Computed values

We ran r²SCAN on CaO₇Ti₂Zr [C2] and found that its elastic constant (C46) is 13.5 GPa.
We ran r²SCAN+rVV10 on Cs₄O₄Pb [P2₁/c] and found that its elastic constant (C46) is -1.1 GPa.
When EuCrO4 [I41/amd] is calculated with r²SCAN, the elastic constant (C11) is 171 GPa, the elastic constant (C12) is 24.4 GPa, the elastic constant (C13) is 56.0 GPa, the elastic constant (C33) is 223 GPa, the elastic constant (C44) is 37.8 GPa and the elastic constant (C66) is 7.2 GPa.
We ran r²SCAN+rVV10 on LaSTe₂ [Cmcm] and found that its elastic constant (C11) is 121 GPa, its elastic constant (C12) is 8.3 GPa, its elastic constant (C13) is 75.8 GPa, its elastic constant (C22) is 62.4 GPa, its elastic constant (C23) is 8.7 GPa and its elastic constant (C33) is 120 GPa.
When Ag2PF6 [C2/c] is calculated with r²SCAN, the elastic constant (C44) is 0.6 GPa, the elastic constant (C55) is 9.0 GPa, the elastic constant (C66) is 8.1 GPa, the elastic constant (C15) is 20.0 GPa, the elastic constant (C25) is 7.0 GPa and the elastic constant (C35) is -1.7 GPa.
We ran r²SCAN on Zr2Fe2Zn [Immm] and found that its elastic constant (C44) is 27.7 GPa, its elastic constant (C55) is 65.8 GPa and its elastic constant (C66) is 71.7 GPa.
We ran r²SCAN on Ca₃In₂Sn₄ [C2/m] and found that its elastic constant (C46) is 8.6 GPa.
We ran r²SCAN+U on O₄SeV [P2₁/c] and found that its elastic constant (C11) is 53.0 GPa, its elastic constant (C12) is 30.8 GPa, its elastic constant (C13) is 34.0 GPa, its elastic constant (C22) is 182 GPa, its elastic constant (C23) is 81.2 GPa and its elastic constant (C33) is 151 GPa.
We ran r²SCAN on CuGa₂Mg₅ [P6₃/mmc] and found that its elastic constant (C11) is 103 GPa, its elastic constant (C12) is 49.5 GPa, its elastic constant (C13) is 13.9 GPa, its elastic constant (C33) is 139 GPa and its elastic constant (C44) is 29.4 GPa.
When NaB(OH)4 [P21/c] is calculated with r²SCAN+rVV10, the elastic constant (C11) is 59.1 GPa, the elastic constant (C12) is 23.9 GPa, the elastic constant (C13) is 23.6 GPa, the elastic constant (C22) is 46.7 GPa, the elastic constant (C23) is 19.5 GPa and the elastic constant (C33) is 56.3 GPa.
When Bi₂Gd₃O₈ [Cm] is calculated with r²SCAN, the elastic constant (C46) is -25.7 GPa.
When Pd5Au [Cmmm] is calculated with r²SCAN, the elastic constant (C11) is 214 GPa, the elastic constant (C12) is 158 GPa, the elastic constant (C13) is 158 GPa, the elastic constant (C22) is 211 GPa, the elastic constant (C23) is 165 GPa and the elastic constant (C33) is 211 GPa.